[PBEsol] Na2HPO4 (Pmn21): calculated Eg = 4.45 eV
[DD-r2SCANH with spin-orbit coupling] cesium gold phosphide (Cs2AuP) (Cmcm, #63): calculated Eg = 1.54 eV
[DD-r2SCANH with spin-orbit coupling] thallium(I) pertechnetate (I4_1/a, #88): calculated Eg = 3.53 eV
[HSE06] Bi2S3 (P63mc): calculated Eg = 1.36 eV; vs experiment: Bi2S3 (orthorhombic, Pnma): band gap = 1.3 eV